{"compound": "In2GeO2", "space_group": "C2/c, no. 15", "method": "GGA-PBEsol", "⟨d⟩ from the In site to its 2 NNs [angstrom]": 2.458}
{"compound": "InB2N2P", "space_group": "Cm, no. 8", "method": "GGA-PBEsol", "⟨d⟩ from the In site to its 2 NNs [angstrom]": 2.026}